First-principles data

[r²SCAN] Sc5PtIn4 [#123], (110)-oriented surface, 9.2 Å film: vacuum work function = 3.8 eV
[BLYP] Ni7In3 [C2/m], (010) surface, 5.7 Å film: vacuum work function = 4.0 eV